Zn(OH)2(g) dissociating to Zn(OH)(g) and OH(g) was studied in ωB97M-V//ωB97X-D3(BJ) (remark: not checked against measurements), where its bond dissociation energy at 0 K equals 4.19 eV. the self-trapped-hole peroxide state (q = +2) in a-In-Ga-Zn-O with In:Ga:Zn = 1:2:1 (within a few Å of a VBM O site, initial bonds: O–Zn 1.89 Å, O–Zn 1.92 Å, O–Zn 1.94 Å) was studied in HSE (remark: a learned potential made the glass; not checked against measurements, and a related check on crystals missed; a single hole may be bound too weakly; one site in one model; includes a lasting rearrangement of the glass), where its transition level below conduction band (+2/+1) equals 1.46 eV and its transition level above valence band (+2/+1) equals 1.36 eV. H2S on a Si(100)-(2×1) slab whose dimer atoms each carry one Br (not dissociated, surface concentration 0.85E14 cm-2) was studied in ωB97M-V//r2SCAN+rVV10 (remark: not checked against measurements), where its adsorption energy (negative if bound) equals -0.20 eV. Within r2SCAN+rVV10, the reaction O-H* + GaCl3 → O-GaCl2* + HCl on amorphous SiO2 with 4.1 OH per nm² (1.45 nm² cell) (remark: this method missed its lab check on barriers; one patch of a glass that a learned potential made; the adsorbed and transition states count from slightly different forms of the surface; the reference surface relaxed to a lower form; the slab has a lower form) is found to have an activation barrier (from the adsorbed state) of 0.80 eV. Within rev-vdW-DF2, SiH2* → SiH* + H* on Co(0001) (remark: this method missed its lab check; no saddle was found on the path) is found to have an energy of the proposed path's top above the adsorbed reactant of 0.48 eV. gaseous CuCl(N2)⁻ (doublet, anion of: chloro(dinitrogen)copper) was studied in ωB97X-D3(BJ), where its zero-point energy equals 0.191 eV. Within RPBE on rescaled r2SCAN geometries, a self-supporting film (orientation (100), thickness 1.91 nm) of cubic TiN (Fm-3m, No. 225) (number of atomic layers: 9, T: 300 K, transport axis: [001]) (remark: not checked against measurements) is found to have a ballistic conductance per width (Fermi level shifted by -0.2 eV) of 24.5 G₀/nm, a ballistic conductance per width (Fermi level shifted by -0.1 eV) of 26.1 G₀/nm, a ballistic conductance per width (Fermi level shifted by +0.1 eV) of 27.1 G₀/nm and a ballistic conductance per width (Fermi level shifted by +0.2 eV) of 28.6 G₀/nm. Within GGA-PBEsol, random substitution of aluminum by nickel in trigonal Ni2Al3 (P-3m1, No. 164) (12.0 defects per 100 lattice sites, i.e. 20% of the Al sublattice) is found to have a density of states at the Fermi level of 0.55 states/(eV atom). Within r²SCAN, a Ga atom (neighbours O at 1.78, 1.88, 1.91 and 1.94 Å; nearest metal Ga at 2.79 Å; 1.91 Å from the defect) at an O vacancy (charge +1; the missing O was bonded to 3 Ga; nearest metals Ga at 1.8 Å, Ga at 1.8 Å, Ga at 1.9 Å, Ga at 3.4 Å and Ga at 3.5 Å) in am-Ga2O3 (remark: not checked against measurements; a learned potential made the glass; this method's Ga and In couplings were 30 to 70% too small in two measured radicals; the isotropic part lacks core polarization; this form is never the stable one in HSE06) is found to have an isotropic ⁶⁹Ga hyperfine coupling of 26.1 MHz, a principal ⁶⁹Ga hyperfine value (smallest in size) of 15.9 MHz, a principal ⁶⁹Ga hyperfine value (middle in size) of 18.4 MHz and a principal ⁶⁹Ga hyperfine value (largest in size) of 44.0 MHz. The reaction [C11H19O2]* + Mo(CO)6 → [C11H19O2]Mo(CO)5* + CO at a full inhibitor layer of 2,2,6,6-tetramethyl-3,5-heptanedione (enol) (bound by Hthd + NH2* → C11H19O2* + NH3; 1.7 per nm²), less one molecule per cell, on amorphous Si3N4 with surface densities of 4.3 NH2 and 4.3 NH per nm² (A = 1.16 nm², P = 10 Pa) was studied in transition-state theory on r2SCAN+rVV10 (remark: not checked against measurements; its edge-sharing tetrahedra may be unusually reactive; one patch of a glass that a learned potential made; the reference layer relaxed to a lower form; the slab has a lower form; with estimated vibrations), where its log10 of the net rate per site in s⁻¹, ignoring competing reactions (150 °C) equals -13.2, its log10 of the net rate per site in s⁻¹, ignoring competing reactions (250 °C) equals -10.8 and its log10 of the net rate per site in s⁻¹, ignoring competing reactions (350 °C) equals -9.1. polar orthorhombic (Pca21) HfO2 with In on 6.25% of the cation sites and compensating vacancies on 1.56% of the O sites ((001) growth plane, 0% biaxial strain, disorder represented by a single quasi-random Hf30In2O63 supercell) was studied in r2SCAN+rVV10 (remark: not checked against measurements), where its mean static permittivity (at fixed strain) equals 20.6, its static permittivity normal to the film (at fixed strain) equals 21.5, its mean optical permittivity equals 4.69, its static permittivity along the long axis a (at fixed strain) equals 18.3, its static permittivity along b (at fixed strain) equals 22.0 and its static permittivity along the polar axis c (at fixed strain) equals 21.5. N2H4/hydroxylated α-Al2O3(0001), bridging OH density 15.3 nm⁻² (not dissociated, surface concentration 0.73E14 cm-2) was studied in r2SCAN+rVV10, where its net Bader charge on the adsorbate equals 0.04 e and its vacuum level shift on adsorption equals -0.52 eV.